Simulation summary

gaseous Ir(SiH3)(CO)3, name: tricarbonyl(silyl)iridium by ωB97M-V//ωB97X-D3(BJ) => excess-electron orbital weight outside the occupied free-atom shells (relaxed anion) 7 %, rms radius of the anion orbital holding the extra electron after geometry relaxation 2.3 Å